We ran r²SCAN on S-decorated (21-31) twin boundary in hcp Ru (lowest-energy interstitial site, one solute atom per 0.93 nm²) (remark: this method missed its lab check) and found that its energy change on moving the solute from a substitutional site in bulk Ru to the segregation site is -2.42 eV.